Crystal	Space group	Theory	Remark	Result
Ti2CSb	P63/mmc	SevenNet-0 (machine-learned potential)	-	polycrystalline shear modulus in the Voigt-Reuss-Hill approximation 53.19 GPa; Hill-averaged Young's modulus 141.5 GPa; single-crystal elastic constant C11 221.2 GPa; single-crystal elastic constant C12 125.2 GPa; single-crystal elastic constant C13 91.56 GPa; single-crystal elastic constant C33 196.1 GPa
ordered AlP₀.₆As₀.₄	No. 44	GFN1-xTB (tight binding)	without LO-TO splitting	top zone-centre optical mode 417 1/cm
SrPt₃Ag₂	No. 191	GGA-PBEsol	-	ΔHf -0.39 eV atom⁻¹
NbVMo₂	No. 216	PET-OMAD-S (machine-learned potential)	without LO-TO splitting	top zone-centre optical mode 274 1/cm
CrPdFe₂Ni₂	No. 44	HSEsol	not the ground state	average volume per atom 12.8 A^3/atom
ordered RbSbS₀.₅Te₁.₅	No. 1	PET-OMAD-S (machine-learned potential)	-	compression modulus 12 GPa
MgNi₂Al	No. 123	AM05	-	frequency of the lowest Γ-point optical mode (negative values denote imaginary frequencies) 174.6 1/cm
LiZrPtIn	No. 216	GGA-PBEsol	-	compression modulus 134 GPa